Calculated properties

| Compound | Space group | System | Functional | Remark | Surface energy [J/m²] | experiment |
|---|---|---|---|---|---|---|
| PdSeS(010) surface | Pca2_1 | 11.4 Å thick layer | r2SCAN | doubtful: it includes the strain energy of another functional's geometry | 0.6 | - |
| demicheleite-(I) (BiSI) | - | (010)-oriented surface, 8.3 Å thick layer | r2SCAN | - | 0.3 | - |
| Al5GaN6 | P31m | (10-10) surface, 14.1 Å film | r2SCAN | - | 2.5 | - |
| B2 HfCo(110) surface | Pm-3m | 8.8 Å thick layer | PBEsol | - | 1.8 | - |
| Pb3Se2Te(001) surface | Immm | 19.8 Å thick layer | PET-OMat-S (machine-learned potential) | - | 0.3 | - |
| CoAl2(001) surface | P2/m | 6.3 Å thick layer | LDA | doubtful: it includes the strain energy of another functional's geometry | 2.0 | - |
| wurtzite CdTe | P63mc | (10-10) surface, 16.2 Å film | SevenNet-0+D3(BJ) (machine-learned potential) | - | 0.3 | - |
| PtNiGeSi(110) surface | Pmm2 | 7.1 Å thick layer | PBE | doubtful: it includes the strain energy of another functional's geometry | 0.5 | - |
| Ta2WMo2(010) surface | Fmmm | 6.8 Å thick layer | PET-OMAD-S (machine-learned potential) | - | 2.9 | - |
| GeSiO4(100) surface | P-42_1m | 8.5 Å thick layer | optB88-vdW | doubtful: it includes the strain energy of another functional's geometry | 1.3 | - |
| cubic ScN(001) surface | - | 6.8 Å thick layer | PBE | - | 1.2 | - |
| Ag2CuSn | P21/m | (010) surface, 4.5 Å film | PET-OMAD-S (machine-learned potential) | - | 0.8 | - |
| LuOF(0001) surface | R-3m | 18.6 Å thick layer | LAK | doubtful: it includes the strain energy of another functional's geometry | 1.2 | - |
| Al2NP(11-20) surface | R3m | 6.9 Å thick layer | PBE | doubtful: it includes the strain energy of another functional's geometry | 0.4 | - |
| Sc2GaN3 | P-3m1 | (10-10) surface, 8.2 Å film | PW91 | doubtful: it includes the strain energy of another functional's geometry | 2.7 | - |
| HgGeNAs(11-20) surface | P3m1 | 3.9 Å thick layer | PBE | - | 0.2 | - |
| Co2Ag2Al3 | Cm | (010) surface, 7.1 Å film | SCAN | doubtful: it includes the strain energy of another functional's geometry | 1.9 | - |
| MgZnO2 | I41/amd | (001) surface, 10.6 Å film | rigid-ion Morse (force field) | - | 1.1 | - |
| half-Heusler NiMnSb | F-43m | (110) surface, 6.3 Å film | SevenNet-l3i5 (machine-learned potential) | - | 1.3 | - |
| Nb(110) surface | - | 11.7 Å thick layer | PBE | - | 2.1 | Nb (Im-3m): mean surface energy = 2.1 J/m² (high temperature, near melting point) |
| LuNbO4(001) surface | P2_1 | 16.0 Å thick layer | PBE | - | 1.7 | - |
| InGaPAs | Cm | (010) surface, 8.1 Å film | PET-MAD-S 1.6 (machine-learned potential) | - | 0.7 | - |
| InAlGa2P4 | Cm | (010) surface, 7.9 Å film | PBE+D3(BJ) | doubtful: it includes the strain energy of another functional's geometry | 0.9 | - |
| ZrO2 | Pca21 | (100) surface, 10.4 Å film | LDA | - | 1.7 | ZrO2 (monoclinic, P21/c): mean surface energy = 1.9 J/m² (surface enthalpy, derived from experimental data) |
| BNbO4(110) surface | I4_1/amd | 4.4 Å thick layer | PBEsol | doubtful: it includes the strain energy of another functional's geometry | 1.6 | - |
| Ba2Mg(101) surface | I4/mcm | 14.0 Å thick layer | PBEsol | - | 0.4 | - |
| CaF2-type PtAl2(111) surface | - | 13.6 Å thick layer | RPBE | doubtful: it includes the strain energy of another functional's geometry | 1.1 | - |
| PbZnSSe(10-10) surface | P6_3mc | 6.8 Å thick layer | PET-MAD-S 1.6 (machine-learned potential) | - | 0.2 | - |
| Ruddlesden-Popper Ba2PbO4 | I4/mmm | (001) surface, 6.7 Å film | PBE | - | 0.5 | - |
| α-quartz SiO2 | P3121 | (0001) surface, 7.4 Å film | PBE | - | 2.2 | SiO2 (quartz, P3121): mean surface energy = 0.78 J/m² (powder) |
| NbRu3Al2 | P-3m1 | (10-10) surface, 11.3 Å film | PET-MAD-S 1.6 (machine-learned potential) | - | 2.9 | - |
| AgAl3(001) surface | C2/m | 14.9 Å thick layer | PBE | - | 0.8 | - |